Calculated properties

TPSS gives β-Ge3N4 [P63/m] (remark: doubtful: it includes the strain energy of another functional's geometry) an E_form of 0.02 eV atom⁻¹. Experimentally, Ge3N4 (phase not stated) has a formation enthalpy of -15.1 kcal/mol (298 K).
GGA-PBEsol predicts that FeTh₂S₅ [#15] (ferromagnetic order) has an E_form of -1.59 eV atom⁻¹.
LDA predicts that ordered PbS₀.₅Se₀.₅ [#123] (remark: doubtful: it includes the strain energy of another functional's geometry) has an E_form of -0.55 eV atom⁻¹.
PET-MAD-S 1.6 (machine-learned potential) predicts that LuCsF₄ [#166] has an E_form of -3.92 eV atom⁻¹.
MACE-MPA-0 (machine-learned potential) gives Cd4Zn2SSe5 [P3m1] an E_form of -0.65 eV atom⁻¹.
PBE+D4 predicts that rock-salt lithium chloride [#225] has an E_form of -1.99 eV atom⁻¹. Measurements on LiCl (Fm-3m) find a formation enthalpy of -408.6 kJ/mol (298 K).
GGA-PBEsol predicts that Ru₂CO [#187] has an E_form of 0.18 eV atom⁻¹.
MACE-MPA-0 (machine-learned potential) predicts that SnNbBa₂O₆ [#123] has an E_form of -2.61 eV atom⁻¹.
GGA-PBEsol predicts that pyrite-type ZnSe2 [Pa-3] has an E_form of -0.34 eV atom⁻¹.
RPBE gives SnZrHf₂O₈ [#25] (remark: doubtful: it includes the strain energy of another functional's geometry) an E_form of -2.70 eV atom⁻¹.
GGA-PBEsol predicts that thorium monosilicide [#221] has an E_form of -0.43 eV atom⁻¹. As measured, ThSi (Pnma) has a formation enthalpy of -126 kJ/mol (298 K).
PET-OMat-S (machine-learned potential) gives ordered AlP₀.₅As₀.₅ [#8] an E_form of -0.55 eV atom⁻¹.
rev-vdW-DF2 gives W2Mo2SeTe7 [P3m1] an E_form of -0.20 eV atom⁻¹.
SCAN predicts that PbGe₇ [#156] has an E_form of 0.11 eV atom⁻¹.
rSCAN predicts that Al₂BiScO₆ [#164] (remark: doubtful: it includes the strain energy of another functional's geometry) has an E_form of -2.86 eV atom⁻¹.
GGA-PBE predicts that ruthenium monosilicide [#194] has an E_form of -0.39 eV atom⁻¹. As measured, RuSi (phase not stated) has a formation enthalpy of -67 kJ/mol (298 K).
r2SCAN+rVV10 predicts that Al₃CuNiCo [#63] has an E_form of -0.29 eV atom⁻¹.
r²SCAN predicts that TaPtS4 [P2/m] (remark: doubtful: it includes the strain energy of another functional's geometry) has an E_form of -0.69 eV atom⁻¹.
LDA predicts that BiPb₂PS₆ [#12] (remark: doubtful: it includes the strain energy of another functional's geometry) has an E_form of -0.25 eV atom⁻¹.
r²SCAN gives zirconium(IV) silicate [#31] an E_form of -3.13 eV atom⁻¹. As measured, ZrSiO4 (phase not stated) has a formation enthalpy of -2033.4 kJ/mol (298 K).
GGA-PBEsol gives Al₇Cu₂Ru₅ [#123] an E_form of -0.56 eV atom⁻¹.
GGA-PBE gives TaRuNiAl [P4mm] (remark: doubtful: it includes the strain energy of another functional's geometry) an E_form of -0.44 eV atom⁻¹.
MACE-MPA-0 (machine-learned potential) predicts that CrAuSe₂ [#164] has an E_form of -0.13 eV atom⁻¹.
rev-vdW-DF2 gives ZrSi₃C₂Ge₂ [#156] an E_form of 0.07 eV atom⁻¹.
PBE+rVV10L predicts that Pb3ZrHf2O9 [Cmm2] (remark: doubtful: it includes the strain energy of another functional's geometry) has an E_form of -2.61 eV atom⁻¹.
rSCAN predicts that CoPtB₂ [#31] (remark: doubtful: it includes the strain energy of another functional's geometry) has an E_form of -0.10 eV atom⁻¹.
GGA-PBE gives NbC [P-6m2] an E_form of -0.20 eV atom⁻¹. Experiment gives NbC (Fm-3m) a formation enthalpy of -33.4 kcal/mol (298 K).
PBE+U predicts that glaserite-type FeNa₃P₂O₈ has an E_form of -2.50 eV atom⁻¹.
GGA-PBEsol predicts that antimony dioxide [#141] has an E_form of -1.28 eV atom⁻¹. In the lab, Sb2O4 (phase not stated) shows a formation enthalpy of -907.5 kJ/mol (298 K).
PET-OMat-S (machine-learned potential) predicts that PbPSe3 [P21/c] has an E_form of -0.33 eV atom⁻¹.
GGA-PBEsol gives WNb₃C₂ [#8] an E_form of -0.47 eV atom⁻¹.
SevenNet-l3i5 (machine-learned potential) predicts that dicopper telluride [#44] has an E_form of 0.10 eV atom⁻¹. In experiments on Cu2Te (phase not stated), the formation enthalpy is -10 kcal/mol, or -0.145 eV/atom (298 K).